First-principles data

reaction Hf(N(CH3)2)2CpN* → Hf(N(CH3)2)2(Cp)* + N* on Hf/N-terminated HfN(100); RPBE//rev-vdW-DF2 (remark: only an estimate, as no saddle converged); intrinsic activation energy of the surface step, from the adsorbed reactant: 2.39 eV
formation of 2 NH2* from N2H4* on Ir(211) at a precoverage of 9.1 NH nm⁻², 1.09 nm² cell; r2SCAN+rVV10//rev-vdW-DF2 (remark: the same calculation in rev-vdW-DF2 missed its lab check on clean surfaces' barriers; the barrier may be too high, as the path starts above the reactants' lowest state; the saddle has no imaginary mode on a rigid slab; the layer rearranges into a higher form than its reference, and a lower one may exist; the barrier may be too low, as DFT didn't follow the whole path); intrinsic activation energy of the surface step, from the adsorbed reactant: 1.15 eV; ΔETS relative to the clean surface (gas-phase reference for both): 1.71 eV
reaction RuCp2* → Ru(cyclo[CCHCHCHCH])(Cp)* + H* on Al-terminated RuAl(100) precovered with 22.3 Ru per nm², 1.61 nm² cell; optB88-vdW//rev-vdW-DF2 (remark: the same calculation in rev-vdW-DF2 missed its lab check on clean surfaces' barriers; an adsorbate's ring lies on the surface, and has nearly left its metal; it may split as it lands; the program warned about an electronic state; the search may have missed a lower arrangement of the layer); intrinsic activation energy of the surface step, from the adsorbed reactant: 1.08 eV
the reaction Si2H6* → 2 SiH3* on Ru(10-15) precovered with 2.4 Me-amd per nm², 1.69 nm² cell, Me-amd: N,N'-dimethylacetamidinate; RPBE//rev-vdW-DF2 (remark: an adsorbate has partly split; an adsorbed state may be short-lived; it may split as it lands; the barrier may be far too high, as the path may not begin at the reactant's lowest pose; only an estimate, as no saddle converged); intrinsic activation energy of the surface step, from the adsorbed reactant: 0.37 eV
Al(CH3)Cl* → AlCl* + CH3* on Al-terminated NiAl(100); RPBE//rev-vdW-DF2; intrinsic activation energy of the surface step, from the adsorbed reactant: 0.45 eV
the reaction (CH3)2NNH2* → N(CH3)2* + NH2* on Mo(110) precovered with 1.8 CH2CHCHCH2 per nm², 1.12 nm² cell; rev-vdW-DF2 (remark: this method missed its lab check on clean surfaces' barriers; the layer has a lower arrangement that the search missed); intrinsic activation energy of the surface step, from the adsorbed reactant: 0.18 eV; ΔETS relative to the clean surface (gas-phase reference for both): 0.24 eV
the reaction WF6* → WF5* + F* on Si-terminated tetragonal WSi2(112) precovered with 4.8 CH3 per nm², 1.24 nm² cell; RPBE//rev-vdW-DF2 (remark: the layer rearranges into a higher form than its reference, and a lower one may exist; DFT didn't follow the whole path); intrinsic activation energy of the surface step, from the adsorbed reactant: 2.67 eV; transition-state energy referenced to the vapour-phase reactant: 2.66 eV
AlH(CH3)* → Al(CH3)* + H*, Al/Cu-terminated θ-CuAl2(101); rev-vdW-DF2 (remark: this method missed its lab check); intrinsic activation energy of the surface step, from the adsorbed reactant: 0.31 eV
bond scission in C2H4* yielding CH2CH* + H* on Si-terminated HfSi(210) (axes chosen so that b < c < a); rev-vdW-DF2 (remark: this method missed its lab check); intrinsic activation energy of the surface step, from the adsorbed reactant: 0.74 eV; transition-state energy referenced to the vapour-phase reactant: -0.09 eV
elementary step Si3H8* → SiH3SiH2SiH2* + H* on NiSi2(111) (Si termination) with CH2CHCH2 pre-adsorbed at 5.2 per nm², 1.15 nm² cell; RPBE//rev-vdW-DF2 (remark: the surface itself rearranges; the layer has a lower arrangement that the search missed; the search may have missed a lower arrangement of the layer; the barrier may be too low, as DFT didn't follow the whole path; the reactant is unbound in this method, so this means little); intrinsic activation energy of the surface step, from the adsorbed reactant: 3.14 eV
reaction Si2H6* → 2 SiH3* on Ni/Si-terminated NiSi(111) precovered with 1.9 (Cp) per nm², 1.54 nm² cell; rev-vdW-DF2 (remark: this method missed its lab check on clean surfaces' barriers; only an estimate, as no saddle converged); intrinsic activation energy of the surface step, from the adsorbed reactant: 0.54 eV; reverse reaction barrier with respect to separately adsorbed products: 1.97 eV; transition-state energy referenced to the vapour-phase reactant: 0.07 eV
splitting of surface-bound SiHCl3 into surface-bound SiCl3 and H on the Co/Si-terminated (100) face of CoSi already carrying 20.5 adsorbed cobalt atoms per square nanometer, 1.17 nm² cell; optB88-vdW//rev-vdW-DF2 (remark: the same calculation in rev-vdW-DF2 missed its lab check on clean surfaces' barriers; it may split as it lands; the path may rise further; only an estimate, as no saddle converged; further bonds break past the saddle); intrinsic activation energy of the surface step, from the adsorbed reactant: 0.38 eV